First-principles data

Q: What does PW91 give for a (0 0 1) slab of rock-salt MgSe [Fm-3m, no. 225] (8.2 Å film)?
A: The electron affinity (EA) is 3.4 eV.

Task: estimate the PBE result for an atomically thin sheet of WMoTe4 [Pmmn, no. 59] (4 layers).
Answer: electron affinity (EA) 3.1 eV

Task: estimate the PBE result for a (0 1 0) slab of black orthorhombic CsPbI3 (4.9 Å film).
Answer: electron affinity (EA) 3.0 eV

Q: What does WC give for Bi incorporated on the Sb sublattice (site 1 of 2) in a sheet of GeSb2Te4 (1 in 8) (remark: doubtful)?
A: The electron affinity (EA) is 4.3 eV.

Task: estimate the PBEsol result for a (11-20) slab of wurtzite GaAs (8.0 Å film).
Answer: electron affinity (EA) 3.9 eV
Experiment gives GaAs (F-43m) an electron affinity of 4.07 eV (300 K).

Task: estimate the PBEsol result for a (1 0 0) slab of Mg4ZnO5 [C2/m, no. 12] (8.6 Å film).
Answer: electron affinity (EA) 4.2 eV

Task: estimate the HSE06@PBE result for the (100) surface of BaSrO4 [Pmn21] (5.1 Å film).
Answer: electron affinity (EA) 0.8 eV

Q: What does LDA give for the (010) surface of Ti2N2O [Cc] (7.7 Å film)?
A: The electron affinity (EA) is 5.0 eV.

Q: What does optB88-vdW give for a (11-20) slab of AuCu3OS [R3m, no. 160] (13.1 Å film)?
A: The electron affinity (EA) is 4.5 eV.

Q: What does PBEsol give for a (0 1 0) slab of Ta2O5 [Cmmm, no. 65] (6.6 Å film)?
A: The electron affinity (EA) is 3.8 eV.
Measurements on Ta2O5 (phase not stated) find an electron affinity of 3.3 eV.

Task: estimate the LDA result for a (1 1 0) slab of SnGe [F-43m, no. 216] (4.3 Å film, hydrogen-capped).
Answer: electron affinity (EA) 3.0 eV

Q: What does LDA give for a (11-20) slab of GaBNSb [R3m, no. 160] (3.5 Å film)?
A: The electron affinity (EA) is 3.6 eV.